DFT results

Task: estimate the PBE+U result for PbCuBaO4 (I4mm).
Answer: electronic density of states near the Fermi level (within about 0.2 eV) 0.386 states/eV per atom

Q: What does PBE+D3(BJ) give for NbSnS2Se2 (P2/m)?
A: The electronic density of states near the Fermi level (within about 0.2 eV) is 0.461 states/eV per atom.

Q: What does r2SCAN give for In2GaTe2Se (Immm) (-1.5% uniaxial strain along [010])?
A: The electronic density of states near the Fermi level (within about 0.2 eV) is 0.363 states/eV per atom, the elastic strain energy is 1.535 meV atom⁻¹ and the applied uniaxial stress (σ > 0 for tension) is -1.173 GPa.

Q: What does TPSS give for CuAl2-type NiZr2 (-0.8% biaxial strain in the (001) plane)?
A: The electronic density of states near the Fermi level (within about 0.2 eV) is 1.048 states/eV per atom.

Q: What does PBE+D3(BJ) give for BiAuAsBr (R3m) (+1.6% uniaxial strain along [1-100])?
A: The electronic density of states near the Fermi level (within about 0.2 eV) is 0.126 states/eV per atom, the elastic strain energy is 0.841 meV atom⁻¹ and the applied uniaxial stress (σ > 0 for tension) is 0.547 GPa.

Q: What does PW91 give for Si5Ge2Sn3 (Cm) (remark: doubtful: the k-mesh, or the interpolation on it, may be too coarse)?
A: The electronic density of states near the Fermi level (within about 0.2 eV) is 0.070 states/eV per atom.

Q: What does PBEsol give for CaPb3 (Pm-3m) (remark: doubtful)?
A: The electronic density of states near the Fermi level (within about 0.2 eV) is 0.371 states/eV per atom and the mean magnitude of the group velocity on the Fermi surface is 5.449 10⁵ m/s.

Q: What does PBEsol give for TiGdGe (I4/mmm)?
A: The electronic density of states near the Fermi level (within about 0.2 eV) is 0.880 states/eV per atom, the spin polarization P close to the Fermi level is -8.27 % and the largest on-site spin moment is 7.025 μ_B.

Task: estimate the PBEsol result for beryllium (Be) (P6_3/mmc) (at 12 GPa).
Answer: electronic density of states near the Fermi level (within about 0.2 eV) 0.055 states/eV per atom, Drude ħω_p (rms average over x, y and z) 5.870 eV, in-plane Drude plasma frequency 6.288 eV, c-axis Drude plasma frequency 4.926 eV, orientation-averaged ρλ product 18.36 10⁻¹⁶ Ω m² and in-plane ρλ product 16.33 10⁻¹⁶ Ω m²

Task: estimate the PBEsol result for Ta4ZrC5 (C2/m) (+2.4% biaxial strain in the (001) plane, other dimensions held).
Answer: electronic density of states near the Fermi level (within about 0.2 eV) 0.301 states/eV per atom, elastic strain energy 30.60 meV atom⁻¹ and average of the two in-plane principal stresses (tension taken as positive) 17.05 GPa

Q: What does LDA give for IrPtGe2 (Pmn21) (at 3 GPa)?
A: The electronic density of states near the Fermi level (within about 0.2 eV) is 0.152 states/eV per atom.

Task: estimate the PBE result for VNb2N3 (P-6m2) (on the lattice of VW2N3).
Answer: electronic density of states near the Fermi level (within about 0.2 eV) 0.133 states/eV per atom

Task: estimate the PBE result for MgRuAs2 (R3m).
Answer: electronic density of states near the Fermi level (within about 0.2 eV) 0.915 states/eV per atom and mean magnitude of the group velocity on the Fermi surface 3.292 10⁵ m/s

Task: estimate the LDA result for HfZrSi2 (P4/mmm).
Answer: electronic density of states near the Fermi level (within about 0.2 eV) 0.247 states/eV per atom and mean magnitude of the group velocity on the Fermi surface 3.834 10⁵ m/s

Q: What does r2SCAN give for Re3B (Cmcm) (-1.5% biaxial strain in the (001) plane)?
A: The electronic density of states near the Fermi level (within about 0.2 eV) is 0.540 states/eV per atom and the average of the two in-plane principal stresses (tension taken as positive) is -9.097 GPa.

Task: estimate the r2SCAN result for AlLa3 (P6_3/mmc) (on the lattice of Ce3Al).
Answer: electronic density of states near the Fermi level (within about 0.2 eV) 1.010 states/eV per atom

Task: estimate the PBE result for AlNi (R-3m) (+1.5% biaxial strain in the (0001) plane).
Answer: electronic density of states near the Fermi level (within about 0.2 eV) 0.398 states/eV per atom, mean magnitude of the group velocity on the Fermi surface 6.422 10⁵ m/s, elastic strain energy 4.090 meV atom⁻¹ and average of the two in-plane principal stresses (tension taken as positive) 3.773 GPa

Task: estimate the PBEsol result for CdO (Fm-3m) (remark: doubtful).
Answer: electronic density of states near the Fermi level (within about 0.2 eV) 0.046 states/eV per atom

Task: estimate the PBEsol result for RuHfCa2O6 (C2/m) (on the lattice of Sr2HfRuO6).
Answer: electronic density of states near the Fermi level (within about 0.2 eV) 0.317 states/eV per atom, spin polarization P close to the Fermi level -99.38 % and largest on-site spin moment 1.403 μ_B

Q: What does PBE give for WMoN2 (P-3m1) (+1% biaxial strain in the (0001) plane)?
A: The electronic density of states near the Fermi level (within about 0.2 eV) is 0.448 states/eV per atom, the mean magnitude of the group velocity on the Fermi surface is 7.135 10⁵ m/s, the elastic strain energy is 3.637 meV atom⁻¹ and the average of the two in-plane principal stresses (tension taken as positive) is 6.272 GPa.

Task: estimate the r2SCAN result for TiOsP (P-62m) (-3% biaxial strain in the (10-10) plane) (remark: doubtful: the average over energy may be far from the value at the Fermi level itself, and can even change the other way).
Answer: electronic density of states near the Fermi level (within about 0.2 eV) 0.657 states/eV per atom

Task: estimate the PBEsol result for Zn2ZrLi (Fm-3m) (at 2 GPa).
Answer: electronic density of states near the Fermi level (within about 0.2 eV) 0.428 states/eV per atom and mean magnitude of the group velocity on the Fermi surface 5.640 10⁵ m/s

Task: estimate the revTPSS result for Ga2TeS (R-3m) (-1% biaxial strain in the (10-10) plane).
Answer: electronic density of states near the Fermi level (within about 0.2 eV) 0.374 states/eV per atom and mean magnitude of the group velocity on the Fermi surface 8.622 10⁵ m/s

Task: estimate the WC result for hexagonal nickel selenide (at 3 GPa).
Answer: electronic density of states near the Fermi level (within about 0.2 eV) 0.647 states/eV per atom and mean magnitude of the group velocity on the Fermi surface 4.246 10⁵ m/s